Crystal; Symmetry; System; Theory; Remark; Result; experiment
TaCrMo4C4; P2/m; -; r2SCAN+rVV10; -; "N(E) within ~0.4 eV of EF 0.550 states/eV per atom; spin polarisation in the vicinity of the Fermi level 12.20 %; largest single-site spin moment (m_max) 2.106 μ_B; excess enthalpy over a mechanical mixture of R3̄m TaMo₂C₂ and R3̄m CrMo₂C₂ 16.04 meV/atom"; -
nickel (Ni); Fm3̄m; Hᵢ⁰ center, relative to the pure elements, supercell of 27 atoms; DFT-r2SCAN; -; defect formation energy 0.19 eV; -
Ti₂TaIr; -; (110) surface slab, thickness t ≈ 9 Å; DFT-PBEsol; -; "lattice parameter a 4.361 Å; b-axis lattice constant 6.565 Å; average nearest-neighbor distance 2.623 Å; thickness t measured between outermost atomic centres 6.678 Å"; -
TaMoSe₄; Pm; -; optB86b-vdW; doubtful: it includes the strain energy of another functional's geometry; ΔHf -0.74 eV per atom; -
zinc-blende gallium nitride; -; Sb(Ga) center, 1/16 substitution; DFT-HSE06; -; "calculated widest band gap in the vicinity of the Fermi level 1.785 eV; calculated HOMO-LUMO gap 1.308 eV"; undoped GaN (zincblende, F-43m): band gap = 3.3 eV (0 K)
Ta₃NbSi₃; Cmcm; -; SevenNet-l3i5 (machine-learned potential); -; "VRH shear modulus G 41.09 GPa; Young's modulus E in the Hill approximation 114.7 GPa; maximum phonon frequency at Γ (simulation cell) 383.1 cm-1; excess enthalpy over a mechanical mixture of I4/mmm Nb₄Si₃ and I4/mmm Ta₄Si₃ -7.145 meV/atom; VRH Poisson's ratio 0.396; polycrystalline P-wave velocity 4.733 km s⁻¹"; -
SmRh₂Ge₂; I4/mmm; -; HISS; -; calculated band-gap energy 0.00 eV; -
La₈AsP₃Te₄; R3̄m; As(Te)⁰ center (site 2 of 2), cell size N_atoms = 32; DFT-r2SCAN; -; "average nearest-neighbor outward relaxation at the defect site -0.148 Å; displacement d_max of the most displaced host atom 0.150 Å"; -
Cd₂ZnSeTe₂; P3m1; Sb(Te) center (site 3 of 4), 1/16 substitution; TM; doubtful: the moment doesn't fit the electron count, so bands are partly filled on this k-mesh; "total spin magnetic moment of the cell 0.562 μ_B; largest single-site spin moment (m_max) 0.112 μ_B"; -
Mg₃Sc₄Rh(110) surface; P4/mmm; 4.6-Å-thick slab; DFT-PBEsol; -; surface energy γ 1.14 J m⁻²; -
YSc₂Pd₄In(101̄0) surface; R3̄m; 6.7-Å-thick slab; DFT-r2SCAN; -; surface energy γ 1.36 J m⁻²; -
Hf₃Ru₄Al; R3̄m; V(Ru)⁰ center (14-fold site), cell size N_atoms = 32; DFT-HSE06; -; N(E) within ~0.4 eV of EF 0.332 states/eV per atom; -
La₆Co₂Pd(112̄0) surface; P3̄1m; 3.5-Å-thick slab; HSE12s; doubtful: it includes the strain energy of another functional's geometry; surface energy γ 0.83 J m⁻²; -
copper indium telluride (CuInTe₂); I4̄2d; Pb(Cu) center, 1/8 substitution; DFT-r2SCAN; -; "calculated widest band gap in the vicinity of the Fermi level 0.313 eV; calculated HOMO-LUMO gap 0.000 eV"; undoped CuInTe2 (chalcopyrite, I-42d): band gap = 0.95 eV (298 K)
AgAuGa₂Se₄; I4̄; Mg(Ag) center, 1/5 substitution; r2SCAN+D3(BJ); -; substitution energy -1.22 eV; -
SrBaCdPbTe4; P-1; -; DFT-PBEsol; doubtful; electron effective mass m* 0.22 m_0; -